With PW91, we obtain for NiPtAg6Cu8 (space group Pm) (remark: doubtful: it includes the strain energy of another functional's geometry) an energy of mixing from PtAg3Cu4 and NiAg3Cu4 in the R3m structure of -7.812 meV/atom.